First-principles data

## three-pulse thermal ALD process for NiSi2 with Ni(CO)4 first, Si2Cl6 second and H2 third on Si-terminated NiSi2(111), doses: 10 Pa for 2 s then 100 Pa for 10 s then 100 Pa for 10 s, with 5 s purges
a mean-field microkinetic model on optB88-vdW//rev-vdW-DF2 (worse than guessing on published processes) results
remark: this model missed its lab check; growth from the precursor alone may be false; the model has no sink for the precursor's carbon, so any that stays limits growth; saturation is unsure, as dense layers rebuild the surface; no growth of NiSi2, with solid SiC favoured; that may be false, as this functional puts deposition too far uphill; not yet steady
net per-cycle Ni growth at 100 °C: 0.0076 atoms/nm²
net per-cycle Si growth at 100 °C: 0.00 atoms/nm²

## thermal ALD of NiSi on Ni/Si-terminated NiSi(111) from Ni(Me-amd)2, then SiHCl3, then H2, doses: 10 Pa for 2 s then 100 Pa for 10 s then 100 Pa for 10 s, with 5 s purges, Me-amd: N,N'-dimethylacetamidinate
a mean-field microkinetic model on optB88-vdW//rev-vdW-DF2 (worse than guessing on published processes) results
remark: this model missed its lab check; growth from the precursor alone may be false; the precursor already loosens a ligand as it lands; the model has no sink for the precursor's carbon, so any that stays limits growth; unlimited, CVD-like growth from an endless supply of gas, off the film's composition, with solid C favoured
net per-cycle Ni growth at 200 °C: 1.6 atoms/nm²
net per-cycle Si growth at 200 °C: 0.00 atoms/nm²
net per-cycle Ni growth at 300 °C: 100 atoms/nm²
net per-cycle Si growth at 300 °C: 0.00 atoms/nm²

## thermal ALD of Ni2Si on Ni-terminated δ-Ni2Si(100) (axes b < a < c) from Ni(PF3)4, then SiHCl3, then H2, doses: 10 Pa for 2 s then 100 Pa for 10 s then 100 Pa for 10 s, with 5 s purges
a mean-field microkinetic model on RPBE//rev-vdW-DF2 (worse than guessing on published processes) results
remark: this model missed its lab check; growth from the precursor alone may be false; etching; that may be false, as this functional puts deposition too far uphill; etching may be this functional's error
net per-cycle Ni growth at 300 °C: -1.1 atoms/nm²
net per-cycle Si growth at 300 °C: -0.54 atoms/nm²